First-principles data

Crystal	Space group	Case	Method	Remark	Result	lab value
ordered SnTe0.2S0.8	Cc	temperature: 600, bands: hse06, carriers: holes, doping: 19	strained cells' levels (r²SCAN, without spin-orbit coupling)	-	hole deformation potential Ξh 1.9 eV	-
AlNiSi(011) surface	Cmce	without spin polarization	r²SCAN	-	surface energy σ 1.4 J/m^2	-
YInTe3	Cmc21	-	a learned potential, on a structure that the potential relaxed and DFT didn't	-	MLIP-relaxed volume (no DFT relaxation) 35.44 Å^3/atom; MLIP formation energy (MLIP-relaxed structure, no DFT relaxation) -0.917 eV per atom; ML-potential decomposition energy (negative if stable, structure relaxed by the potential and not by DFT) 124 meV atom⁻¹	-
thallium(I) oxide	R-3m	-	r²SCAN	-	mass density 9.84 g/cm3; formation energy ΔEcp relative to the most competing phases -92 meV atom⁻¹; atomisation energy per atom 3.00 eV per atom	density 10.36 g/cm³ (rhombohedral), cohesive energy 2.69 eV per atom (heats of formation)
Bi2ZrCs2	Ibam	temperature: 300	HSE	-	HSE06 BTE lattice thermal conductivity κL in the best-conducting direction at 300 K 1.10 W/mK; average lattice thermal conductivity without isotope scattering at 300 K from the Boltzmann transport equation using HSE06 0.54 W/mK; Γ_4ph/Γ_total of heat-carrying modes (300 K, BTE, HSE06) 24.5 %; phonon MFP at 50% of cumulative κL at 300 K from the HSE06 Boltzmann transport equation 10.5 nm; κ_lat (a axis, 300 K, HSE06 BTE) 0.27 W/mK; κL along b at 300 K (BTE, HSE06) 0.22 W/mK	-
Nb3YO6	P63/mcm	-	HSE	-	calculated band gap Eg 2.0 eV	-
Sn2CaO5	Cmcm	-	G₀W₀@r²SCAN (with r²SCAN's spin-orbit coupling added)	-	calculated direct bandgap Eg,dir (G0W0 with SOC) 3.90 eV; smallest vertical gap minus band gap by single-shot GW including spin-orbit effects 0.06 eV	-
Cu12Pd3Si4	I-43d	start: r²SCAN	G₀W₀@r²SCAN	-	τe at 2 eV (G₀W₀) 14.6 fs; G₀W₀ IMFP for 2 eV electrons 6.7 nm; τh at 2 eV (G₀W₀) 16.6 fs; hole λ_inel (2 eV, G₀W₀) 0.9 nm; G₀W₀ IMFP for 5 eV electrons 1.6 nm	-
ZnMg2S3	Cmc21	-	r²SCAN	-	max. k_t² 3.4 %; d33,max 8.0 pC/N; maximum longitudinal piezoelectric stress coefficient 0.49 C/m²; maximum e31,f 0.44 C/m²; piezoelectric voltage coefficient g33 along the direction of its maximum 112.9 mV m/N; maximum energy harvesting figure of merit e31,f²/ε 2.9 GPa	-
Nb2O3F3	Cm	-	r²SCAN+rVV10	-	largest atom-resolved magnetic moment 0.25 Bohr magnetons; μ_0M_s 0.00 T; min(E_non-FM) − EFM -7 meV per magnetic atom	-
Nb2MgCu4Te8	I-42m	-	derived from AMSET without the carriers' screening of phonons (r²SCAN's bands fitted to HSE06's, with spin-orbit coupling), and from the phonons' Boltzmann equation (r²SCAN+rVV10)	-	p-type zT_max at 600 K with κ_lat extrapolated from 300 K 0.45	-
BeAlAsTe	P3m1	-	QSGW	-	calculated band gap Eg 3.2 eV	-
NbAgS2	P63/mmc	-	HSE	-	calculated smallest direct band-gap energy Eg,dir 0.99 eV; calculated Eg (with SOC) 0.00 eV	-
SrCaOs6Pt2Sb24	R-3	(4-1-32) surface	r²SCAN	may be polar	surface energy σ 1.1 J/m^2	-
Y2AsBr2	P63/mmc	-	vdW-DF3-opt2	-	cell volume per atom 28 Å^3/atom	-
Li5GaN4	I-4m2	-	r²SCAN	-	E_form -0.5 eV per atom	-